Simulation summary

ordered Hf0.5Zr0.5O2 [Pc, monoclinic], point defect Co_Hf, polar orthorhombic phase, Hf and Zr in alternate (001) planes, charge -1, spin 2, about C1 symmetry, nucleus: O with 1 Co at 1.86 Å, 1 Hf at 2.19 Å and 1 Zr at 2.23 Å, 1.86 Å from the atom with the most spin by r2SCAN on HSE06 geometries => eQV_zz/h at the ¹⁷O nucleus -2.03 MHz, net spin within the atom's Voronoi cell 0.310 electrons
bixbyite O3Y2, Ge_Y-Ge_Y associate, charge +1, spin 1/2, on the Y site with 6 O at a mean 2.28 Å and the Y site with 6 O at a mean 2.28 Å, about C1 symmetry, nucleus: O with 3 Y at 2.17 to 2.23 Å, 2.6 Å from the atom with the most spin by r2SCAN on HSE06 geometries (remark: this charge is never the stable one) => eQV_zz/h at the ¹⁷O nucleus -2.13 MHz, net spin within the atom's Voronoi cell 0.081 electrons
alpha-Al2O3 [R-3c, rhombohedral], Cu_i-Mg_Al associate, charge -1, spin 1/2, about C3 symmetry, nucleus: O with 4 Al at 1.85 to 1.98 Å, 3.39 Å from the atom with the most spin, mean of 3 alike by r2SCAN on HSE06 geometries (remark: this charge is never the stable one) => eQV_zz/h at the ¹⁷O nucleus 2.50 MHz, net spin within the atom's Voronoi cell 0.004 electrons
beta-Ga2O3, Mg_Ga-Fe_Ga associate, charge 0, spin 2, on the Ga site with 6 O at a mean 2.00 Å and the Ga site with 6 O at a mean 2.00 Å, about C1 symmetry, nucleus: O with 3 Ga at 1.86 to 2.07 Å and 1 Fe at 2.10 Å, 2.1 Å from the atom with the most spin by r2SCAN on HSE06 geometries => eQV_zz/h at the ¹⁷O nucleus -2.44 MHz, net spin within the atom's Voronoi cell 0.104 electrons
monoclinic HfO2, Nb_Hf-Mg_Hf associate, charge 0, spin 1/2, about C1 symmetry, nucleus: O with 3 Hf at 2.05 to 2.19 Å, 2.63 Å from the atom with the most spin by PBEsol on HSE06 geometries (remark: this charge is never the stable one; the sign means little, as η is near 1) => eQV_zz/h at the ¹⁷O nucleus -1.74 MHz
low quartz (O2Si), Cu_i-Ga_Si associate, charge +1, spin 1/2, about C1 symmetry, nucleus: O with 2 Si at 1.68 Å and 1 Cu at 1.93 Å, 1.93 Å from the atom with the most spin by r2SCAN on HSE06 geometries => eQV_zz/h at the ¹⁷O nucleus 5.07 MHz, net spin within the atom's Voronoi cell 0.042 electrons
monoclinic ZrO2 [P21/c], La on Zr's site next to a vacancy of O, charge -2, spin 1/2, on the O site with 3 Zr at a mean 2.09 Å, about C1 symmetry, nucleus: O with 3 Zr at 2.06 to 2.14 Å, 3.72 Å from the atom with the most spin by r2SCAN on HSE06 geometries => eQV_zz/h at the ¹⁷O nucleus 0.68 MHz, net spin within the atom's Voronoi cell 0.049 electrons
ZrSiO4 [I41/amd], interstitial H, charge 0, spin 1/2, about C1 symmetry, nucleus: O with 1 Si at 1.64 Å and 2 Zr at 2.19 to 2.31 Å, 4.02 Å from the atom with the most spin by r2SCAN on HSE06 geometries (remark: this charge is never the stable one) => eQV_zz/h at the ¹⁷O nucleus -2.35 MHz, net spin within the atom's Voronoi cell 0.002 electrons
MgO [Fm-3m], F on O's site next to Ti on Mg's site, charge +1, spin 1, about C4v symmetry, nucleus: O with 5 Mg at 2.05 to 2.11 Å and 1 Ti at 2.16 Å, 2.16 Å from the atom with the most spin by r2SCAN on HSE06 geometries => eQV_zz/h at the ¹⁷O nucleus -0.46 MHz, net spin within the atom's Voronoi cell 0.061 electrons
zircon-type HfO4Si, Y_Hf-Si_Hf associate, charge -2, spin 1/2, about C1 symmetry, nucleus: O with 1 Si at 1.59 Å and 1 Hf at 2.08 Å, 2.72 Å from the atom with the most spin by r2SCAN on HSE06 geometries => eQV_zz/h at the ¹⁷O nucleus -2.53 MHz, net spin within the atom's Voronoi cell 0.053 electrons
rutile (O2Ti), H_i-Al_Ti associate, charge +1, spin 1/2, about C1 symmetry, nucleus: O with 1 Al at 1.94 Å and 2 Ti at 2.14 to 2.16 Å, with the most spin by r2SCAN on HSE06 geometries => eQV_zz/h at the ¹⁷O nucleus -12.2 MHz, net spin within the atom's Voronoi cell 0.780 electrons
B4 OZn, Si_Zn-Cu_Zn associate, charge +2, spin 1/2, about C1 symmetry, nucleus: O with 4 Zn at 1.96 to 1.98 Å, 4.88 Å from the atom with the most spin by r2SCAN on HSE06 geometries => eQV_zz/h at the ¹⁷O nucleus -0.33 MHz, net spin within the atom's Voronoi cell 0.007 electrons